{"formula": "CrNi2Si3", "sg": "Pmc21", "xc": "r²SCAN", "volume [Å³ per atom]": 11.9}
{"formula": "tetragonal PaCu4Si3", "sg": "P4/mmm", "xc": "r²SCAN", "mean Bader basin volume (Pa) [Å³]": 20.2, "mean Bader basin volume (Cu) [Å³]": 13.2, "mean Bader basin volume (Si) [Å³]": 15.2}
{"formula": "tetragonal Sr2AuZn4Si3", "sg": "P-4m2", "xc": "r²SCAN", "colour CIELAB (L*)": 75, "colour CIELAB (a*)": -2, "colour CIELAB (b*)": -5, "colour CIELAB (C*)": 6}
{"formula": "TaV4W", "sg": "F-43m", "xc": "r²SCAN", "unscreened plasma energy of free electrons [eV]": 3.48, "lowest plasmon [eV]": 12.88, "sunlight absorbed by an opaque piece [%]": 39, "daylight through a 10 nm film [%]": 10, "mean interband ε2 from 800 to 2500 nm": 37}